First-principles data

otherwise hydrogen-terminated Si(110) surface, reaction Si2H6(g) → SiH3* + SiH3* (dissociative adsorption; SiH3 goes to the Ge atom and SiH3 to the Si atom) at two bonded surface atoms (bare Si and bare Ge), 1.25 nm² simulation cell / transition-state theory on rev-vdW-DF2//r2SCAN+rVV10 (remark: r2SCAN+rVV10 missed its lab check on barriers) / log₁₀ of the first-order rate constant for reaction from the adsorbed state, in s⁻¹, at 800 °C: 9.4 / log₁₀ of the first-order rate constant for reaction from the adsorbed state, in s⁻¹, at 1000 °C: 9.8
otherwise clean Si(001)-2×1 with its in-plane lattice constant strained by +3.0%, reaction SiH2Cl* → SiHCl* + H* (decomposition of an adsorbed fragment; the group's H moves to a surface Si atom that is three or more bonds from its site, and its Si atom bonds to a surface Si atom that is two bonds from its site) at the two atoms of one dimer (Si-SiH2Cl and Si-Cl), 2.51 nm² simulation cell / transition-state theory on r2SCAN+rVV10 (remark: this method missed its lab check on barriers; a bare dimer is flat rather than buckled in some state; a lower path may exist; on this stretched face a flat dimer may be lower) / log₁₀ of the first-order rate constant for barrier crossing at 400 °C, in s⁻¹: 3.5 / log₁₀ of the first-order rate constant for barrier crossing at 600 °C, in s⁻¹: 5.7 / log₁₀ of the first-order rate constant for barrier crossing at 800 °C, in s⁻¹: 7.1 / log₁₀ of the first-order rate constant for barrier crossing at 1000 °C, in s⁻¹: 8.1
α-cristobalite SiO2(101) with 4.9 single silanols per nm², reaction O-Sn(NMe2)3* + NH3 → O-Sn(NH2)(NMe2)2* + HNMe2 (co-reactant's ligand exchange; following O-H* + Sn(NMe2)4 → O-Sn(NMe2)3* + HNMe2; the grafted Sn is bonded to one O of the surface), 1.63 nm² cell / transition-state theory on rev-vdW-DF2//r2SCAN+rVV10 (remark: r2SCAN+rVV10 missed its lab check on barriers; the products lie above the transition state) / log₁₀ of the first-order rate constant for reaction from the adsorbed state, in s⁻¹, at 300 °C: 8.3 / log₁₀ of the first-order rate constant for reaction from the adsorbed state, in s⁻¹, at 400 °C: 8.8
Ge(100)-(2×1):H with one H per dimer atom, etch step (*Ge)2(*GeH)GeF + HF(g) + NH3(g) → (*Ge)2GeF2 + *GeH2 + NH3(g) (HF breaking the Ge-Ge dimer bond, with NH3 as the proton's relay), lateral cell size: 1.28 nm² / transition-state theory on HSE06-D3(BJ)//r2SCAN+rVV10 (remark: r2SCAN+rVV10 missed its lab check on barriers) / base-10 logarithm of the first-order rate constant in s⁻¹ for reaction of the adsorbed reactant at 25 °C: -1.3 / base-10 logarithm of the first-order rate constant in s⁻¹ for reaction of the adsorbed reactant at 250 °C: 4.5 / base-10 logarithm of the first-order rate constant in s⁻¹ for reaction of the adsorbed reactant at 600 °C: 7.5